C in Fd-3m, no. 227, Ge-vacancy complex (Ge_C–v_C), charge +1, spin 1/2, about C2h symmetry, nucleus: C with 3 C at 1.51 to 1.53 Å and 1 Ge at 2.02 Å, with the most spin, mean of 2 alike / PBEsol on HSE06 geometries / isotropic HFCC for ¹³C: 60.8 MHz / b(¹³C) (where A∥ = a + 2b): 21.4 MHz / net spin within the atom's Voronoi cell: 0.185 electrons
4H-SiC in P63mc, Ga on Si's site next to interstitial H, 4H polytype, charge -1, spin 1/2, on the quasi-cubic site of Si, about Cs symmetry, nucleus: C with 4 Si at 1.88 to 1.91 Å, 2.3 Å from the atom with the most spin / hybrid DFT (HSE06) (remark: this charge is never the stable one) / isotropic HFCC for ¹³C: 18.9 MHz / b(¹³C) (where A∥ = a + 2b): 4.21 MHz / net spin within the atom's Voronoi cell: 0.037 electrons / s-orbital spin population in the atom's PAW sphere: 0.003 electrons / l = 1 component of the spin population in the atom's PAW sphere: 0.019 electrons